DFT results

CdCuO6Se2 [P21/c]
functional: rVV10
remark: in its own antiferromagnetic order
net magnetization: 0.0 μB/atom

K3Mo10O30 [C2/m]
functional: RPBE
net magnetization: 0.0 μB/atom

γ-AlTi
functional: B3LYP
remark: in its own antiferromagnetic order
net magnetization: 0.0 μB/atom

EuO4P [P21/c]
functional: r²SCAN
net magnetization: 1.0 μB/atom

CrP4 [C2/c]
functional: RPBE
remark: in its own antiferromagnetic order
net magnetization: 0.0 μB/atom

Mn4Nb2O9 [P-3c1]
functional: LDA
remark: in its own antiferromagnetic order
net magnetization: 0.0 μB/atom

Mo [Im-3m]
functional: PBEsol
net magnetization: 0.0 μB/atom

scheelite-type EuO4W
functional: revPBE
net magnetization: 1.2 μB/atom

CoGe3La [I4mm]
functional: B3LYP
net magnetization: 0.0 μB/atom

Co3Lu [R-3m]
functional: BLYP
net magnetization: 0.9 μB/atom

A15 V3Si [Pm-3n]
functional: MS2
net magnetization: 0.2 μB/atom

NiO4S [Cmcm]
functional: revTPSS
remark: in its own antiferromagnetic order
net magnetization: 0.0 μB/atom